Task: estimate the r2SCAN result for cadmium replacing indium (Cd_In) in WPt6In [P4/mmm] (1 of 4 replaced).
Answer: lattice constant a 3.966 Å, lattice constant c 8.004 Å, mean distance from the doped site to its 12 nearest neighbours 2.872 Å and change in volume per atom -0.150 %

Task: estimate the HSE06 result for a (010)-oriented surface of K2CuNbSe4 [Fddd] (film 16.7 angstroms in thickness).
Answer: surface energy 0.20 J/m²

Task: estimate the r2SCAN+D3(BJ)-ATM+SOC result for ordered TaW0.5Mo0.5C2 [P3m1].
Answer: density of states within about 0.4 eV of the Fermi level 0.468 states/eV per atom

Task: estimate the r2SCAN+rVV10 result for Pb substituting for Li (site 2 of 2) in Li2CaHfF8 [I-4] (1 in 4).
Answer: net spin moment of the cell 1 μB and largest spin moment on one atom 0.186 μB

Task: estimate the PET-MAD-S 1.6 (machine-learned potential) result for BaLa2Pt [R-3m].
Answer: bulk modulus 20 GPa

Task: estimate the vdW-DF3-opt1 result for the (0001) surface of Au3Cu3Ga [P63/m] (6.7 Å film).
Answer: density of states within about 0.2 eV of the Fermi level 0.421 states/eV per atom

Q: What does HSE06 give for RbLiZnTe2 [I-4m2] (remark: doubtful)?
A: The hole mass (harmonic mean over directions) is 0.504 m_e.

Q: What does PBEsol give for hafnium replacing titanium (Hf_Ti) in Ti6Al2N [Fm-3m] (1 of 24 replaced)?
A: The substitution energy is 0.28 eV.

Task: estimate the HSE06 result for La2Zn7Ga [P-4m2].
Answer: density of states within about 0.4 eV of the Fermi level 0.462 states/eV per atom

Q: What does PBEsol give for a neutral beryllium vacancy defect (Vac_Be) (10-fold site) in Be12Ti [C2/m] (26-atom simulation cell) (remark: doubtful: it relaxed to a cell whose proportions differ from the given one's by over 8%)?
A: The density of states within about 0.4 eV of the Fermi level is 0.221 states/eV per atom.

Task: estimate the r2SCAN+D3(BJ)-ATM result for ordered Sr0.75Ca0.25S [P4/mmm].
Answer: energy of formation -2.54 eV per atom

Task: estimate the r2SCAN result for molybdenum replacing tungsten (Mo_W) in TaW2 [I4/mmm] (1 of 18 replaced).
Answer: substitution energy -0.11 eV